formula & symmetry & case & theory & remark & result \\
\hline
MgZr2As2 & P4/mbm & - & LDA & - & N(E) within ~0.2 eV of E$_F$ 0.543 states/eV per atom \\
Sc$_3$ZnAl$_3$Si$_2$ & P-62m, no. 189 & (10-10) surface, film 11.6 angstroms in thickness & r²SCAN & - & N(E) within ~0.2 eV of E$_F$ 0.337 states/eV per atom \\
SrCuZnGe2 & P4/nmm & (100) surface, 4.3 Å film & r²SCAN & doubtful & N(E) within ~0.2 eV of E$_F$ 0.374 states/eV per atom \\
WSi2C3 & Imm2 & (100) surface, 9.1 Å film & GGA-PBEsol & - & N(E) within ~0.2 eV of E$_F$ 0.309 states/eV per atom \\
Pd$_2$Cu$_2$InSn & I4mm, no. 107 & (100) surface, film 7.5 angstroms in thickness & GGA-PBEsol & - & N(E) within ~0.2 eV of E$_F$ 0.443 states/eV per atom \\
RhPdZnGa & - & (110) thin film, ≈8 Å thick, Ga → Sn substitution at the outermost Ga sites & LDA & - & N(E) within ~0.2 eV of E$_F$ 0.302 states/eV per atom \\
VPd5 & Cmmm & (100) surface, 5.8 Å film & optPBE-vdW & - & N(E) within ~0.2 eV of E$_F$ 1.132 states/eV per atom; highest spin moment of any atom 1.522 μ_B \\
Ta$_5$Mo$_3$ & C2/m, no. 12 & - & r2SCAN-L & - & N(E) within ~0.2 eV of E$_F$ 0.814 states/eV per atom \\
Ag$_2$Zn$_3$Ga$_2$ & C2/m, no. 12 & (001) surface, film 13.0 angstroms in thickness & GAM & - & N(E) within ~0.2 eV of E$_F$ 0.268 states/eV per atom \\
Sc6Se5S & C2/m & (010) surface, 17.1 Å film & GGA-PBEsol & - & N(E) within ~0.2 eV of E$_F$ 0.346 states/eV per atom \\
Ni$_6$In$_2$C & Fm-3m, no. 225 & (111) surface, film 8.6 angstroms in thickness & LDA & - & N(E) within ~0.2 eV of E$_F$ 0.575 states/eV per atom \\
V-phase Sc$_2$AlSi$_2$ & - & - & GGA-PBEsol & - & N(E) within ~0.2 eV of E$_F$ 0.333 states/eV per atom \\
RuRh$_2$Pt & I-4m2, no. 119 & (100) surface, film 5.7 angstroms in thickness & r2SCAN+SOC & - & N(E) within ~0.2 eV of E$_F$ 1.416 states/eV per atom \\
inverse Heusler Mn$_2$CoSb & - & - & HSE & doubtful & N(E) within ~0.2 eV of E$_F$ 0.132 states/eV per atom; spin polarization P close to the Fermi level 92.91 %; highest spin moment of any atom 3.777 μ_B \\
Ti$_2$Pt$_2$In & - & (100) thin film, thickness ≈ 7 Å, indices referred to the ordered cell, Au substituted for the outermost Pt & HSEsol & - & N(E) within ~0.2 eV of E$_F$ 0.742 states/eV per atom \\
Ca2LaZn2Ga2 & R-3m & (11-20) surface, 4.4 Å film & r²SCAN & - & N(E) within ~0.2 eV of E$_F$ 0.698 states/eV per atom \\
TaSnSe$_2$ & P-6m2, no. 187 & (11-20) surface, film 10.2 angstroms in thickness & r2SCAN+SOC & doubtful & N(E) within ~0.2 eV of E$_F$ 0.395 states/eV per atom \\
TaWS$_3$Se & Pm, no. 6 & 2D slab, 1-layer & rVV10 & - & N(E) within ~0.2 eV of E$_F$ 0.423 states/eV per atom \\
AlSn$_4$ & Ccce, no. 68 & (001) surface, film 9.9 angstroms in thickness & EV93 & - & N(E) within ~0.2 eV of E$_F$ 0.446 states/eV per atom \\
PtNi8 & I4/mmm & (101) surface, 12.8 Å film & EV93 & - & N(E) within ~0.2 eV of E$_F$ 1.510 states/eV per atom; spin polarization P close to the Fermi level -79.35 %; highest spin moment of any atom 0.802 μ_B \\
ZrNi$_2$Si$_2$ & P4/nmm, no. 129 & (100) surface, film 5.7 angstroms in thickness & r²SCAN & - & N(E) within ~0.2 eV of E$_F$ 0.575 states/eV per atom \\
Ta2Nb & - & (10-10) film, about 12 Å thick ({211} on the underlying cubic axes), with Cr for the outermost Ta & GGA-PBEsol & - & N(E) within ~0.2 eV of E$_F$ 1.308 states/eV per atom; spin polarization P close to the Fermi level -1.83 %; highest spin moment of any atom 2.301 μ_B \\
SrRhGa & P4/nmm & (101) surface, 3.7 Å film & r2SCAN+SOC & doubtful & N(E) within ~0.2 eV of E$_F$ 0.467 states/eV per atom \\
Hf$_4$Fe & - & (100) thin film, ≈12 Å thick, Hf → Zr substitution at the outermost Hf sites & v2-sregTM & - & N(E) within ~0.2 eV of E$_F$ 1.007 states/eV per atom \\